DFT results

* Sr2Cu2Al in R-3m, -1.2% biaxial strain in the (0001) plane: r2SCAN+SOC density of states within about 0.2 eV of the Fermi energy 0.645 states/eV per atom, mean biaxial stress (tension positive) -1.429 GPa
* Ta6GaSi in P-6m2: WC density of states within about 0.2 eV of the Fermi energy 1.260 states/eV per atom
* V3Cr3Ge2 in R32: r2SCAN-L density of states within about 0.2 eV of the Fermi energy 0.505 states/eV per atom
* Mn5In in Cmmm, +1% uniaxial strain along [010]: DFT-r2SCAN (remark: doubtful: it relaxed to a cell whose proportions differ from the given one's by over 8%) density of states within about 0.2 eV of the Fermi energy 0.518 states/eV per atom, spin polarization P close to the Fermi level -25.67 %, maximum spin magnetic moment on a single atom 4.083 μB, strain energy 0.252 meV atom⁻¹, applied uniaxial stress (σ > 0 for tension) 0.490 GPa
* TaRu8 in I4/mmm: DFT-r2SCAN density of states within about 0.2 eV of the Fermi energy 1.058 states/eV per atom
* MnP-type zirconium monotelluride, +1.5% shear strain between [010] and [001]: DFT-PBEsol density of states within about 0.2 eV of the Fermi energy 0.409 states/eV per atom, strain energy 0.823 meV atom⁻¹, shear stress component 0.736 GPa
* PtSi4 in Ccce, at 7.5 GPa: DFT-r2SCAN density of states within about 0.2 eV of the Fermi energy 0.092 states/eV per atom
* NiCu6Ge in P-6m2, on the lattice of PdCu6Ge: DFT-HSE06 density of states within about 0.2 eV of the Fermi energy 0.244 states/eV per atom
* TiBi2AlO6 in R3: DFT-HSE06 (remark: doubtful: a missing or small moment may come from starting with too little spin, or none) density of states within about 0.2 eV of the Fermi energy 0.172 states/eV per atom
* AgCu3 in C2/m, +1.2% biaxial strain in the (001) plane: v2-sregTM density of states within about 0.2 eV of the Fermi energy 0.306 states/eV per atom, mean Fermi velocity ⟨v_F⟩ 9.933 10⁵ m/s
* Ti4PbSiC2 in P-6m2: DFT-PBEsol density of states within about 0.2 eV of the Fermi energy 0.406 states/eV per atom, Hill-averaged shear modulus G_H 105.0 GPa, Hill Young's modulus E_H 256.8 GPa, single-crystal elastic constant C11 294.3 GPa, single-crystal elastic constant C12 82.69 GPa, single-crystal elastic constant C13 87.01 GPa
* Ti3Te4 in R-3m: rev-vdW-DF2 density of states within about 0.2 eV of the Fermi energy 0.874 states/eV per atom